First-principles data

r²SCAN+rVV10 predicts that ClF3(ads) on clean Ta(110) (coverage 0.81 per nm², reacted: split into Cl (on Ta) and 3 × F (on Ta), 3 Cl-F bonds opened) has a closest bonding distance of adsorbate Cl to surface Ta of 2.57 Å and a closest bonding distance of adsorbate F to surface Ta of 2.18 Å. vdW-DF2 predicts that adsorption structure of PCl3 on unterminated cubic TaN(100), distorted (coverage 0.65 per nm², reacted: split into P (on N and Ta) and 3 × Cl (on Ta), 3 P-Cl bonds opened) (remark: may include a relaxation of the slab itself; the thin slab distorts; the surface is metastable, as it has a lower form) has a closest bonding distance of adsorbate Cl to surface Ta of 2.40 Å.